Computed values

When Li1 O2 Rh1 (I41/amd) is calculated with r2SCAN, the shear elastic modulus is 75 GPa and the Young's modulus (Y) is 194 GPa. We ran r²SCAN+rVV10 on lithium orthovanadate (Pmn21) and found that its incompressibility is 72 GPa. We ran G0W0 from r²SCAN on Bi3 K8 O24 Ta5 (R-3m) and found that its G₀W₀ conduction-band complexity factor is 0.9, its smallest principal electron effective mass (G₀W₀) is 0.66 mₑ, its largest principal electron effective mass (G₀W₀) is 0.82 mₑ, its assured electron complexity factor (G0W0) is 0.9 and its assured conduction-band density of states effective mass in the G0W0 approximation is 0.65 mₑ. We ran r2SCAN on the (100) surface of Lu4GeAs3 (Pm-3m) and found that its specific surface energy is 0.85 J/m2. We ran r²SCAN+rVV10 on BaPt4Si6P6 (R-3) and found that its calculated electronic band gap is 0.00 eV. When Ti7NbN8SBr7 (P4mm) (wavelength: 850, thickness: 1500, diameter: 30, bias: 3, gap: HSE06, bands: hse06) is calculated with HSE06, with r²SCAN's spin-orbit correction, the calculated energy gap of the photodiode's absorbing layer is 0.97 eV. We ran Boltzmann transport at a constant relaxation time (r²SCAN's bands fitted to HSE06's, with spin-orbit coupling) on Ag3 Sb1 Te4 (I-42m) (temperature: 300, bands: hse06, doping: 20) and found that its thermopower at 300 K for electron doping of 10²⁰ cm⁻³ within the constant scattering time approximation is -74 uV/K, its transport effective mass of electrons for n = 10²⁰ cm⁻³ at 300 K is 0.38 mₑ, its Fermi surface complexity factor at 300 K for an electron concentration of 10²⁰ cm⁻³ is 1.7, its (S²σ)_max for electron doping (CRTA, τ = 10 fs, T = 300 K) is 4.6 μW/(cm K²), its best-axis power factor S²σ at optimal electron doping at 300 K for a relaxation time of 10 fs is 5.2 μW/(cm K²) and its n-type PF_best/PF_worst at 300 K and the optimal doping for the best axis is 1.5. When Al2 Ge1 Se1 (I-42d) (temperature: 300, grain: 20) is calculated with r²SCAN+rVV10, the highest principal lattice thermal conductivity (LTC) at 300 K from an r2SCAN phonon BTE calculation is 25.00 W/m-K, the isotopically pure average lattice thermal conductivity at 300 K (r2SCAN, BTE) is 26.04 W/m-K, the Γ_4ph/Γ_total of heat-carrying phonons at 300 K (r2SCAN, BTE) is 9.5 %, the phonon mean free path at which the normalized cumulative κL reaches 0.5 (BTE with r2SCAN, T = 300 K) is 255.2 nm, the phononic thermal conductivity κph parallel to the crystallographic a axis at 300 K from the BTE at the r2SCAN level is 25.00 W/m-K and the phonon thermal conductivity along b at 300 K from r²SCAN Boltzmann transport calculations is 25.00 W/m-K.